Simulation summary

A Ga atom (bonded to 5 O; 2.79 Å from the defect) at an O vacancy holding one H (charge +1; as H on metal; the missing O was bonded to 1 In, 1 Ga and 1 Zn; nearest metals Ga at 2.0 Å, In at 2.3 Å, Zn at 2.5 Å, Ga at 2.8 Å and Ga at 3.2 Å) in amorphous InGaZnO4 was studied in HSE06 on r2SCAN geometries (remark: such values missed their lab check; a learned potential made the glass), where its quadrupole coupling C_Q of ⁷¹Ga equals 18.2 MHz.